{"formula": "hexagonal Ba1 K1 Sb1", "sg": "P63/mmc", "xc": "PBE0-1/3", "computed VBM–CBM gap [eV]": 1.80}
{"formula": "AlHBr", "sg": "C2/m", "case": "on the lattice of InHBr", "xc": "DD-r2SCANH", "computed VBM–CBM gap [eV]": 2.90}
{"formula": "tetragonal Ir1 Pt4", "sg": "I4/m", "case": "+2% [110] uniaxial strain", "xc": "HSE06", "computed VBM–CBM gap [eV]": 0.00}
{"formula": "Ga4Te3Se", "sg": "Pm", "case": "+1.5% shear strain between [100] and [010]", "xc": "RS-DDH", "computed VBM–CBM gap [eV]": 1.09}